Simulation summary

[r2SCAN on r2SCAN+rVV10 geometries] hydroxylated monoclinic ZrO2(-111) surface (4.5 bridging OH/nm²), surface Zr atom (bonded to 6 O, and to O of the adsorbate; 1.8 Å below the adsorbate-free surface's top heavy atom) beside the adsorbed product of the step O-Zr(C5H5)(NMe2)2* + O3 → O-Zr(C5H5)(NMe2)(NMeCH2-OOOH)* (earlier: ZrCp(NMe2)3 binds at O-H and loses NMe2 as HNMe2), adsorbed at a surface density of 0.75 × 10¹⁴ per cm² (remark: the product may have lower forms): initial-state Bader charge of Zr (no core hole) = 2.65 e, q_Bader(Zr) with the core hole (hole charge included) = 2.68 e
[r²SCAN] wurtzite aluminium nitride, complex formed by Ge replacing Al and Zr replacing Al, charge 0, atom: Zr with 4 N at 2.01 to 2.14 Å, part of the defect: ground-state partial charge on zirconium from Bader analysis = 2.24 e
[r2SCAN+rVV10] isolated Zr atom on free-standing monolayer h-BN with a 55-77 Stone-Wales defect, adsorption site on approach from below (remark: the atom heals the defect): Zr Bader charge = 0.92 e, Hirshfeld-partitioned spin magnetization on Zr = 1.70 μB, total magnetisation = 2 μB, shortest Zr-N distance = 2.31 Å, shortest Zr-B distance = 2.32 Å
[r²SCAN] excess Zr atom in non-crystalline W64B20N16, largest interstitial voids as initial sites, relaxed, arithmetic mean over sites (remark: a learned potential made the glass): Bader partial charge of zirconium at rest, not at the saddle point = 1.72 e, volume of the Bader basin of Zr at its resting site = 11.7 Å³, magnetic moment of Zr at rest = 0 μB, shortest interatomic distance from Zr after relaxation = 2.14 Å
[r²SCAN] Zr_Ta substitutional defect in amorphous Ru37Ta37N26, averaged over sites (remark: a learned potential made the glass): Zr Bader charge = 1.87 e, volume enclosed by the zero-flux surfaces around Zr = 12.3 Å³, magnetic moment on Zr = 0 μB, nearest-neighbor distance of Zr = 2.14 Å
[r²SCAN] zirconium(IV) silicate (I41/amd), Y replacing Zr, charge -1, atom: Zr with 8 O at 2.10 to 2.34 Å, 3.6 Å from the defect: ground-state partial charge on zirconium from Bader analysis = 2.75 e, change in Zr Bader charge relative to the perfect crystal = 0.00 e
[r²SCAN] trinickel silicide (Pm-3m), vacancy-mediated Zr diffusion, substituting for Ni, as a complex with a vacant Ni site: Bader atomic charge of zirconium in the transition-state configuration = 1.52 e, transition-state zirconium magnetic moment = 0 μB, relaxation volume ΔV_rel at the transition state = 12.0 Å³, d_min(Zr-Ni) at the TS = 2.50 Å, d_min(Zr-Si) at the TS = 2.63 Å
[r²SCAN] monoclinic gallia, complex formed by Zr replacing Ga and the O self-interstitial, charge -1, on the Ga site with 6 O at 1.94 to 2.07 Å, atom: Zr with 7 O at 2.04 to 2.33 Å, part of the defect: ground-state partial charge on zirconium from Bader analysis = 2.61 e
[r²SCAN] interstitial Zr atom in amorphous hydrogenated silicon nitride, a-SiN:H, containing 20 at.% H, defect charge 0, energetically preferred site of each cell, arithmetic mean over cells (remark: the glass is a bond-switching model; the guest binds to a flaw of the glass in some cells): Zr Bader charge = 2.35 e, total magnetisation = 0.0 μB